Calculated properties

formula & method & remark & result \\
\hline
Mg_1 on W(211) & PBEsol & - & d(ad–W), shortest, most stable site 2.80 Å; height above the topmost atom of the clean surface at the most stable adsorption site 1.54 Å; Bader charge at the preferred adsorption site 1.18 e; magnitude of the adatom's Hirshfeld magnetic moment (spin only) at the lowest-energy site 0.00 Bohr magnetons \\
a single Al adatom at a B step (with a triangular microfacet), with W in every second site of its edge, of Al(111) & r²SCAN+rVV10 & the added element's arrangement is assumed & d(W)_min at the bottom of the step 2.58 Å; unsigned Hirshfeld atomic spin moment at the foot of the step 0.00 Bohr magnetons \\